| compound | space group | system | theory | calculated smallest direct gap [eV] | strain energy per atom [meV/atom] | average in-plane stress (σxx + σyy)/2 (tensile > 0) [GPa] |
|---|---|---|---|---|---|---|
| ordered Ba1.5Ca0.5Ag2SeTeF2 | I4mm, No. 107 | +2.4% biaxial strain in the (001) plane, other dimensions held | HSE06 hybrid DFT | 1.846 | 7.844 | 2.323 |